PBEsol run on low-cristobalite SiO₂(101) (single-silanol coverage: 4.9 nm⁻²), band of the Si-O stretch of OH bonded to Al and Si (one mode per cell) at the reacting site before the step Al-O-H* + HfCl4 → Al-O-HfCl3* + HCl (earlier: AlMe3 monomer binds at O-H and loses Me as CH4, then H2O replaces the grafted group's Me with OH, releasing CH4 (twice)), lateral cell size 1.6 nm² (remark: not checked against measurements; less sure, as it couples to atoms that were held; rough, from few k-points) finished: per-cell infrared absorption intensity summed over x and y in the surface plane = 480 km/mol
DD-r²SCAN run on polar orthorhombic HfO₂ [Pca2₁], C-La pair (C(O)–La(Hf)), lowest-energy configuration for each charge state (remark: not checked against measurements) finished: relaxation volume ΔV_rel of the -1 charge state, Fermi energy at the valence band edge = 17.0 Å³, relaxation volume ΔV_rel of the -1 charge state, Fermi energy at the conduction band edge = 15.2 Å³, ∂E^f/∂ε_biax, (001) plane, tensile ε > 0, q = -1, E_F = VBM = -234 meV/%, linear coefficient of E_f(ε) for uniaxial stress in the [100] direction, ε > 0 in tension, charge state -1, ε_F at the VBM = -105 meV/%